Calculated properties

Fe2AlGe (Fm-3m, cubic) by mBEEF -> formation energy -0.2 eV/atom
MnIrTe (F-43m, cubic) by r²SCAN -> formation energy -0.3 eV/atom
NaGeAs (R3m, rhombohedral) by DFT-LDA -> formation energy -0.3 eV/atom
HfAg3S4 (P-43m, cubic) by GGA-PBEsol -> formation energy -0.5 eV/atom